Calculated properties

We ran r²SCAN+rVV10 on C6H8Br2HgN2 (P-1, triclinic) and found that its ⟨V_Bader⟩(N) is 15.3 Å3, its ⟨V_Bader⟩(H) is 6.5 Å3, its ⟨V_Bader⟩(Hg) is 22.3 Å3, its ⟨V_Bader⟩(C) is 9.4 Å3 and its ⟨V_Bader⟩(Br) is 35.9 Å3.
We ran r²SCAN+rVV10 on Cs3InI4 (Cmmm, orthorhombic) and found that its average volume per atom is 52.5 Å³ per atom.